DFT results

[r2SCAN+rVV10] amorphous HfO2 with 6.7 OH per nm², tetrakis(dimethylamido)hafnium adsorbed on a full inhibitor layer of HCOOH (bound by HCOOH + OH* → CHO2* + H2O; 6.7 per nm²), less one molecule per cell,, 1.19 nm² cell (remark: not checked against measurements; one patch of a glass that a learned potential made): energy of molecular adsorption, with negative values meaning bound = -1.29 eV
[optB88-vdW//r2SCAN+rVV10] bare W(110) slab, tetrakis(dimethylamido)molybdenum adsorbed on a full inhibitor layer of butanethiol (bound by BuSH → C4H9S* + ½ H2; 6.1 per nm²), less one molecule per cell,, slab cell with a surface area of 1.48 nm² (remark: not checked against measurements; the reference layer relaxed to a lower form): energy of molecular adsorption, with negative values meaning bound = -0.79 eV
[rev-vdW-DF2//r2SCAN+rVV10] native oxide of molybdenum, modeled as amorphous MoO3 with 4.1 OH per nm², MoO2Cl2 adsorbed on a full inhibitor layer of acetic acid (bound by AcOH + OH* → C2H3O2* + H2O; 4.1 per nm²), less one molecule per cell,, slab cell with a surface area of 1.46 nm² (remark: not checked against measurements; a structure isn't fully relaxed; one patch of a glass that a learned potential made; the reference layer relaxed to a lower form): energy of molecular adsorption, with negative values meaning bound = -0.50 eV
[rev-vdW-DF2//r2SCAN+rVV10] amorphous Si3N4 with 4.3 NH2 and 4.3 NH per nm², carrying the product of Ru(PhEt)(Et-chd) → Ru(PhEt)* + Et-chd, H2 adsorbed, slab cell with a surface area of 1.16 nm² (remark: not checked against measurements; includes a rearrangement of the surface; one patch of a glass that a learned potential made; the precursor's own reaction is doubtful; the reference surface relaxed to a lower form; the slab has a lower form): energy of molecular adsorption, with negative values meaning bound = 0.06 eV
[RPBE//r2SCAN+rVV10] TiN(111) ending in a complete oxygen layer at the would-be nitrogen sites, with every third O atom bonded to H, methoxo(methyl)bis(methylcyclopentadienyl)hafnium adsorbed, slab cell with a surface area of 1.62 nm² (remark: not checked against measurements): energy of molecular adsorption, with negative values meaning bound = 0.30 eV
[r2SCAN+rVV10] O-Co(C5H5)*-modified a-SiO2 (4.1 OH per square nanometre), the chemisorbed product of O-H* + CoCp2 → O-Co(C5H5)* + CpH, H2 adsorbed, slab cell with a surface area of 1.45 nm² (remark: not checked against measurements; one patch of a glass that a learned potential made; the precursor's own reaction is doubtful; the slab has a lower form): energy of molecular adsorption, with negative values meaning bound = -0.51 eV
[rev-vdW-DF2//r2SCAN+rVV10] AlN(0001), with NH2 on three in four of the top Al atoms and NH3 on the rest, carrying the product of RuCpEt(CO)2 → Ru(C5H5)Et(CO)* + CO, H2 adsorbed, slab cell with a surface area of 1.00 nm² (remark: not checked against measurements; the polar slab has an unscreened field; the precursor's own reaction is doubtful): energy of molecular adsorption, with negative values meaning bound = -0.10 eV
[rev-vdW-DF2//r2SCAN+rVV10] hydroxylated monoclinic ZrO2(-111), with 4.5 bridging OH per nm², carrying the product of Ru(C6H6)(chd) → Ru(C6H6)* + chd, H2 adsorbed, slab cell with a surface area of 1.33 nm² (remark: not checked against measurements): energy of molecular adsorption, with negative values meaning bound = -0.14 eV
[HSE06-D3(BJ)//r2SCAN+rVV10] Cu2O(100) surface with 5.6 bridging OH per nm² (a model of copper's native oxide), on which O-H* + WCl5 has given O-WCl4* + HCl, carrying that product, H2 adsorbed, slab cell with a surface area of 1.43 nm² (remark: not checked against measurements): energy of molecular adsorption, with negative values meaning bound = 0.05 eV
[optB88-vdW//r2SCAN+rVV10] Si(100)(2×1) saturated with one NH2/H pair per dimer (all NH2 on one side of the row), Mo(CO)6 adsorbed, slab cell with a surface area of 1.18 nm² (remark: not checked against measurements): energy of molecular adsorption, with negative values meaning bound = -0.62 eV
[r2SCAN+rVV10] Ru(0001) with a (2×2) overlayer of 0.25 ML O in hcp hollow sites, MoO2Cl2 adsorbed on a full inhibitor layer of aniline (bound by aniline → C6H6N* + ½ H2; 4.0 per nm²), slab cell with a surface area of 1.76 nm² (remark: not checked against measurements): energy of molecular adsorption, with negative values meaning bound = -0.73 eV
[rev-vdW-DF2//r2SCAN+rVV10] GaN(0001) with θ(OH) = 0.75 and θ(H2O) = 0.25 per top-layer Ga atom, MoO2Cl2 adsorbed, slab cell with a surface area of 1.05 nm² (remark: not checked against measurements; includes a rearrangement of the surface; the polar slab has an unscreened field; the slab has a lower form): energy of molecular adsorption, with negative values meaning bound = -1.14 eV